crystal  space group  method  remark  calculated band gap [eV]
(C₄H₁₀N₂)(C₆H₆O₂)  P1̄  HSE  -  4.2
Na₂TlRhO₄  P2/m  r²SCAN  -  1.1
KCa2NpBr8  P2/m  HSE  -  3.8
PuCl₄  P2/c  HSE  -  2.4
Ga₄Bi₃As  P4̄3m  HSE  -  0.0
LiPb₂IrO₆  R3  HSE  -  0.0
TlNdBr₄  C2/c  HSE  4f levels left out  4.5
YAgW₂O₈  C2/m  HSE  -  4.5
ordered GdI₀.₅Cl₂.₅  Pm  r2SCAN+rVV10  -  2.5
YbCuW₂O₈  P2/c  HSE  -  1.2
Ac₆MnSi₂S₁₄  P3  HSE  -  2.7
Ca₂B₂O₅  P1̄  HSE  -  6.5
LiPb2PdO6  P21/c  HSE  -  0.0
Ca₂Zn₃Bi₄  Cmce  r2SCAN+rVV10  -  0.0
Cs₂HgSeBr₆  I4/mmm  HSE  -  1.9
YCrNpO₆  P3̄1c  r2SCAN+U  -  1.9
HfTiFeIr  F-43m  r²SCAN  -  0.0
VOF₂  P1  HSE  -  2.7
ScHf₃N₂  P3̄m1  HSE  -  0.0
ordered Cs₀.₇₅K₀.₂₅Cl  Cmmm  HSE  -  6.1
Hf5Ge3P  P63/mcm  r²SCAN  -  0.0
CH₃CeO₇S  P4₃  HSE  -  4.7
K3NpO4(O2)2  P21/c  HSE  -  2.5
Rb₃HgNp₃S₈  C2/m  HSE  -  0.0